First-principles data

The (0001) facet of ordered Si0.5Sn0.5 in R-3m (slab thickness 13.7 Å, H-passivated) was studied in HSE06@PBE, where its ionization potential equals 4.83 eV.
The (0 1 0) facet of ordered In0.25Ga0.75As in Cm (film thickness 4.1 Å) was studied in DFT-PBEsol, where its ionization potential equals 5.42 eV.